amorphous SiO2 surface bearing 4.1 OH groups per nm², reaction O-H* + SiMe3(NMe2) → O-SiMe2(NMe2)* + CH4 (first ligand exchange), lateral cell area of 1.45 nm² by rev-vdW-DF2//r2SCAN+rVV10 (remark: not checked against measurements; one patch of a glass that a learned potential made) → pre-reaction adsorption energy, negative when bound -1.01 eV, reaction energy with both reactants and products at infinite separation -1.75 eV, reaction energy for the lowest-energy site found, between separated reactants and separated products -2.10 eV, E_rxn with the gaseous product still adsorbed, relative to the separated reactants -1.93 eV, ΔE_des of the gaseous product 0.18 eV